Simulation summary

8H-silicon carbide, substitutional N impurity at the C site (N_{C}) (site 1 of 4), 12.5% N substitution
functional: HSE06 hybrid DFT
remark: doubtful
total spin moment per cell: 0.278 μB
maximum site-projected spin moment: 0.032 μB

ordered W0.75Mo0.25S2 (No. 187), substitutional Bi impurity at the S site (Bi_{S}) (site 1 of 4), site fraction 1/24
functional: DFT (PBE)
remark: doubtful: the moment doesn't fit the electron count, so bands are partly filled on this k-mesh
total spin moment per cell: 0.500 μB
maximum site-projected spin moment: 0.175 μB

Mg4SnGeSi2N8 (P1), B substituting for Si (site 1 of 2), 1 in 4
functional: r2SCAN meta-GGA
total spin moment per cell: 1 μB
maximum site-projected spin moment: 0.320 μB

Mg3Zn3S5Se (No. 156), substitutional P impurity at the S site (P_{S}) (site 4 of 5), 20% P substitution
functional: DFT (PBE)
remark: doubtful
total spin moment per cell: 0.159 μB
maximum site-projected spin moment: 0.061 μB

In2GaAlO6 (No. 8), substitutional Zn impurity at the In site (Zn_{In}) (4-fold site), site fraction 1/6
functional: DFT (PBEsol)
total spin moment per cell: 1 μB
maximum site-projected spin moment: 0.160 μB

MnHfO3 (No. 161), neutral Hf on the Mn site (Hf_{Mn}), 40 atoms per supercell
functional: r2SCAN meta-GGA
remark: doubtful: the moment doesn't fit the electron count, so bands are partly filled on this k-mesh
total spin moment per cell: 3.147 μB
maximum site-projected spin moment: 3.941 μB

gamma-stannous fluoride (No. 92), substitutional In impurity at the Sn site (In_{Sn}), 25% In substitution
functional: mBJ
total spin moment per cell: 1 μB
maximum site-projected spin moment: 0.567 μB

willemite-II silicon nitride (No. 220), substitutional Bi impurity at the Si site (Bi_{Si}), site fraction 1/12
functional: DFT (PBEsol)
remark: doubtful: the moment doesn't fit the electron count, so bands are partly filled on this k-mesh
total spin moment per cell: 0.808 μB
maximum site-projected spin moment: 0.110 μB